Calculated properties

[LDA] TaNbSe8 (P422) (remark: doubtful: it includes the strain energy of another functional's geometry): E_form = -0.54 eV per atom